Calculated properties

Cs2NaBiCl6 in Fm-3m
functional: r²SCAN+rVV10
gap slope with pressure: 14.1 meV/GPa
calculated gap slope with log volume: -0.33 eV
calculated least direct gap slope with log volume: -0.65 eV
hydrostatic bulk modulus: 23.6 GPa

IrPtAl2 intermetallic in Cmmm
functional: r²SCAN
bulk modulus: 229 GPa